Calculated properties

Formula & Case & Theory & Remark & Quadrupole coupling C_Q of ⁶⁷Zn [MHz] \\
\hline
low-density a-InGaZnO₄ model with ρ = 4.75 g·cm⁻³ & Zn atom (bonded to 3 O; 3.40 Å from the defect) at interstitial H (charge -1; as a hydroxyl; nearest metals Zn at 2.4 Å, In at 2.7 Å, Ga at 3.0 Å, Zn at 3.4 Å and Zn at 4.0 Å) & HSE06 on r2SCAN geometries & such values missed their lab check; a learned potential made the glass; metals trap two of the electrons, and in HSE06 such forms are almost never as stable as charge +1; includes a lasting rearrangement of the glass & 46.9 \\